When the (011̄) beta-bismuth tantalate surface (O termination above O and TaO, from the bulk band edges) is calculated with HSE, the electron affinity is 4.4 eV. We ran r2SCAN+U on the (110) F₂MnNiO₂ surface [P2/c] (F termination above O) and found that its site-projected magnetic moment of the outermost Ni atoms is 1.69 Bohr magnetons and its site-projected magnetic moment of the outermost Mn atoms is 2.45 Bohr magnetons. We ran r2SCAN+rVV10 with HSE06 band edges on a Thᵢ center in thorium tetrachloride [I4₁/amd] (at the chemical potential limit most favorable to the defect) (remark: From another starting structure this defect rearranged the whole cell, so a lower form exists, its energies are upper limits, and its levels may be wrong) and found that its formation energy in the -2 charge state with the Fermi level at the valence band maximum is 10.94 eV. We ran r²SCAN on a neutral Va(B) center in B₃V₂ [Cmcm] (B-rich growth conditions, 4c site at fractional coordinates (0, 0.48, 0.25)) and found that its E_f (unrelaxed) is 1.33 eV and its Δμ_tot is 0.0 Bohr magnetons. We ran r²SCAN on the (010) surface of Mg2PdGa2 [C2/m] (ending in Mg2PdGa2 over Mg2PdGa2) and found that its average surface stress (f_xx + f_yy)/2 (positive in tension) is 0.7 N/m. We ran r²SCAN on a neutral Vac(Pr) center in Al₈Cu₄Pr [I4/mmm] (praseodymium-rich environment) and found that its E_f (unrelaxed) is 2.94 eV and its change in total magnetic moment excluding 4f moments is 0.0 Bohr magnetons. When the Vac(O)–N(O) complex in anatase (titanium dioxide) is calculated with HSE (remark: N_O–v_O(+7) may not be converged; the host may rearrange around N_O(+7); N_O(+7) may not be converged; a level of N_O–v_O may be missing), the binding energy (positive = bound) for Fermi level at the host's own trapped hole's level is -2.19 eV. When the (110) Ba₃O₇Ti₂ surface [Fmm2] (half a layer of O termination above BaO, half a layer of O and Ti, from the bulk band edges) is calculated with HSE, the electron affinity is 2.3 eV. We ran r2SCAN+U on the (101) CrMn₂O₆Sb surface [P2₁/c] (O termination above O and O) and found that its surface energy γ is 1.2 J/m^2. When the Zr(Al)–C(O) complex in sapphire (alumina) is calculated with HSE (remark: C_O–Zr_Al(+5) may not be converged; the host may rearrange around C_O–Zr_Al(+5); C_O(+4) may not be converged), the binding energy (positive = bound) for (C(O)-Zr(Al))⁵⁺ from C(O)⁴⁺ + Zr(Al)⁺ is -1.26 eV. We ran HSE on the Y(Hf)–Ga(Hf) complex in ordered Hf₀.₅Zr₀.₅O₂ [Pc] (ordered alloy phase) (remark: the host may rearrange around Ga_Hf–Y_Hf(+2); the host may rearrange around Ga_Hf(+1); the host may rearrange around Y_Hf(+1)) and found that its binding energy (positive = bound) for Fermi level at the host's own trapped hole's level is 0.96 eV. When the (100) F₃K₂O₂V surface [Pnma] (2 O termination above K, F, V and KF, from the bulk band edges) is calculated with r²SCAN, the electron affinity is 3.4 eV. We ran DD-RSH-CAM on a Vac(Te) center in ordered Cd₀.₇₅Zn₀.₂₅Te [P4̄3m] and found that its (0/2+) transition level above the valence band is 0.87 eV, its (0/2+) transition level below the conduction band is 1.25 eV, its (2−/0) transition level above the valence band is 1.95 eV and its (2−/0) transition level below the conduction band is 0.17 eV. We ran r2SCAN+rVV10 with HSE06 band edges on a Mg(Sc) center in P₃ScSr₃ [P2₁/c] and found that its unpaired electron count at charge +3 is 0.00, its unpaired electron count at charge 0 is 1 and its unpaired electron count at charge -1 is 0.00. When the Vac(Sc)–Mg(Sc) complex in bixbyite scandium oxide is calculated with HSE (remark: Mg_Sc–v_Sc(-4) may not be converged), the net spin magnetic moment m_s at defect charge -4 is 0 Bohr magnetons. When SnGe2I6 [C2/m] is calculated with r2SCAN+rVV10, the E_form is -0.4 eV per atom.